## Me-amd* + NH3* → HMe-amd* + NH2* on the Ru(0001) surface, HMe-amd: N,N'-dimethylacetamidine, Me-amd: N,N'-dimethylacetamidinate
optB88-vdW//rev-vdW-DF2 results
remark: the same calculation in rev-vdW-DF2 missed its lab check
Ea relative to separately adsorbed reactants: 0.78 eV